DFT results

Q: What does HSE06 give for a defect pair of Sr substituting for Hf and Zr substituting for Hf (Sr_Hf–Zr_Hf) in monoclinic hafnia (charge -1, spin 1/2, about C1 symmetry, nucleus: O with 2 Hf at 2.03 to 2.10 Å, 1 O at 2.09 Å and 1 Sr at 2.37 Å, with the most spin)?
A: The Fermi contact hyperfine coupling a_iso of ¹⁷O is -53.4 MHz, the anisotropic part b of the ¹⁷O hyperfine interaction (A∥ = a_iso + 2b) is -91.9 MHz, the ¹⁷O nuclear quadrupole coupling e²Qq/h is -9.31 MHz, the asymmetry parameter η is 0.29, the spin-up minus spin-down electron count in the atom's Voronoi cell is 0.565 electrons and the s-orbital spin population in the atom's PAW sphere is 0.010 electrons.

Task: estimate the HSE06 result for a defect pair of Cl substituting for O and Y substituting for Al (Cl_O–Y_Al) in corundum (aluminum oxide) (charge +2, spin 1/2, about C1 symmetry, nucleus: O with 3 Al at 1.87 to 2.00 Å, with the most spin).
Answer: Fermi contact hyperfine coupling a_iso of ¹⁷O -46.0 MHz, anisotropic part b of the ¹⁷O hyperfine interaction (A∥ = a_iso + 2b) -108 MHz, ¹⁷O nuclear quadrupole coupling e²Qq/h -11.4 MHz, asymmetry parameter η 0.26, spin-up minus spin-down electron count in the atom's Voronoi cell 0.672 electrons and s-orbital spin population in the atom's PAW sphere 0.011 electrons